With HSE06 (partly with r2SCAN force constants) + T-matrix, we obtain for the Cd_C defect in 3C-carborundum (net charge: +1, number of unpaired electrons: 3) (remark: not checked against measurements; the defect's scattering is probably a little low; a charged defect's resonance can depend on the cell's size; leaves out scattering by the defect's spin or reorientation; from a small supercell, whose images affect the defect strongly) a lowest resonant phonon-scattering frequency, sharp or broad, from the scattering phase shifts of 2.6 THz.

Calculations on the Pd_Al defect in wurtzite aluminium nitride (P6_3mc, No. 186) (in the q = -3 charge state) with PBEsol (partly with r2SCAN force constants) + T-matrix (remark: not checked against measurements; the defect's scattering is probably a little low; a charged defect's resonance can depend on the cell's size; from a small supercell, whose images affect the defect strongly; rough, as an atom is too loosely held to be harmonic) yield a lowest resonant phonon-scattering frequency, sharp or broad, from the scattering phase shifts of 0.95 THz.

With PBEsol (partly with r2SCAN force constants) + T-matrix, we obtain for P on Hf's site in monoclinic HfO2 (P21/c) (charge -1, P relaxed off the site) (remark: not checked against measurements; the defect's scattering is probably a little low; a charged defect's resonance can depend on the cell's size; the host's anharmonic force constants fit less well than usual) a lowest resonant phonon-scattering frequency, sharp or broad, from the scattering phase shifts of 4.4 THz.

With r2SCAN + T-matrix, we obtain for the Zr_Al defect in zinc-blende aluminium arsenide (F-43m, No. 216) (in the q = +1 charge state) (remark: not checked against measurements; the defect's scattering is probably a little low; a charged defect's resonance can depend on the cell's size) a lowest resonant phonon-scattering frequency, sharp or broad, from the scattering phase shifts of 2.1 THz.

Calculations on Y on Mg's site in MgO (Fm-3m) (charge +1) with PBEsol (partly with r2SCAN force constants) + T-matrix (remark: not checked against measurements; the defect's scattering is probably a little low; a charged defect's resonance can depend on the cell's size) yield a lowest resonant phonon-scattering frequency, sharp or broad, from the scattering phase shifts of 5.4 THz.

Calculations on Ti on B's site in BN (F-43m) (charge +1) with HSE06 (partly with r2SCAN force constants) + T-matrix (remark: not checked against measurements; the defect's scattering is probably a little low; a charged defect's resonance can depend on the cell's size; from a small supercell, whose images affect the defect strongly) yield a lowest resonant phonon-scattering frequency, sharp or broad, from the scattering phase shifts of 6.7 THz.

Calculations on the W_C defect in carbon (Fd-3m, No. 227) (q = +2, with off-site relaxation of the tungsten atom) with r2SCAN + T-matrix (remark: not checked against measurements) yield a lowest resonant phonon-scattering frequency, sharp or broad, from the scattering phase shifts of 5.3 THz.

With HSE06 (partly with r2SCAN force constants) + T-matrix, we obtain for the F_i defect in B3 aluminum monophosphide (in the q = -1 charge state) (remark: not checked against measurements; the defect's scattering is probably a little low; a charged defect's resonance can depend on the cell's size; rough, as an atom is too loosely held to be harmonic) a lowest resonant phonon-scattering frequency, sharp or broad, from the scattering phase shifts of 1.6 THz.

Calculations on the Sr_Ga defect in hexagonal gallium mononitride (in the q = -1 charge state) with r2SCAN + T-matrix (remark: not checked against measurements; the defect's scattering is probably a little low; a charged defect's resonance can depend on the cell's size) yield a lowest resonant phonon-scattering frequency, sharp or broad, from the scattering phase shifts of 2.8 THz.

With PBEsol (partly with r2SCAN force constants) + T-matrix, we obtain for the Ge_B defect in zinc-blende boron monophosphide (F-43m, No. 216) (in the q = +1 charge state) (remark: not checked against measurements; from a small supercell, whose images affect the defect strongly) a lowest resonant phonon-scattering frequency, sharp or broad, from the scattering phase shifts of 4.8 THz.

Calculations on the Hf_Ge defect in zinc-blende GeSi (ordered structure, neutral charge state, off-center Hf) with r2SCAN + T-matrix (remark: not checked against measurements; the real, disordered material conducts heat much less well) yield a lowest resonant phonon-scattering frequency, sharp or broad, from the scattering phase shifts of 1.3 THz.

With HSE06 (partly with r2SCAN force constants) + T-matrix, we obtain for Fe on Ga's site in β-Ga2O3 (C2/m) (octahedral Ga site, charge +2, 3 unpaired electrons) (remark: not checked against measurements; the defect's scattering is probably a little low; a charged defect's resonance can depend on the cell's size; leaves out scattering by the defect's spin or reorientation; the change in the bonds probably reaches beyond the atoms calculated) a lowest resonant phonon-scattering frequency, sharp or broad, from the scattering phase shifts of 5.7 THz.